Simulation summary

N_i near the SiO2/Si3N4 interface, 5.6 Å into the amorphous SiO2 from interface 1, bonded to 1 O + 1 Si at charge 0, bonded to 1 O + 2 Si at charge -1; TASK (remark: one site in one model; the same calculation in HSE06 missed its lab check); E_t − E_v (0/-1), a-Si3N4: 1.98 eV